Computed values

Compound, Space group, Theory, Result
CdZn3SSeTe2, #8, HSE06, mean distance from Cd to its 4 nearest neighbours 2.706 Å; mean distance from Zn to its 4 nearest neighbours 2.547 Å
Hg2Cd2SSe3, #6, r2SCAN, mean distance from Cd to its 4 nearest neighbours 2.627 Å; mean distance from Hg to its 4 nearest neighbours 2.653 Å
Cd3MgS3Se, #8, r2SCAN, mean distance from Cd to its 4 nearest neighbours 2.569 Å; mean distance from Mg to its 4 nearest neighbours 2.500 Å
Sr4CdHgAs4, Cm, HSE06, mean distance from Cd to its 4 nearest neighbours 2.775 Å; mean distance from Hg to its 4 nearest neighbours 2.794 Å
Cd2Zn4S2TeSe3, C2, r2SCAN, mean distance from Cd to its 4 nearest neighbours 2.591 Å
CdZnSr2C4N8, #38, r2SCAN, mean distance from Cd to its 4 nearest neighbours 2.178 Å
HgCd3SSeTe2, #38, r2SCAN, mean distance from Cd to its 4 nearest neighbours 2.726 Å
Cd4ZnS3Te2, #1, r2SCAN, mean distance from Cd to its 4 nearest neighbours 2.674 Å